At the HSE06 level, Ag1 Li2 P1 S2 Se2 (Fmm2) (remark: doubtful: it includes the strain energy of another functional's geometry) shows a mixing energy relative to Li₂AgPS₄ and Li₂AgPSe₄ in the I-42m structure of 4.714 meV/atom.